DFT results

LAK on r2SCAN geometries run on InGaZnO₄ in the amorphous phase, Zn atom (bonded to 5 O; 3.62 Å from the defect) at an O vacancy (charge 0; the missing O was bonded to 3 In and 1 Ga; nearest metals Ga at 1.4 Å, In at 1.9 Å, In at 2.2 Å, In at 2.6 Å and Ga at 3.4 Å) (remark: such values missed their lab check; a learned potential made the glass) finished: nuclear quadrupole coupling constant C_Q of ⁶⁷Zn = 26.1 MHz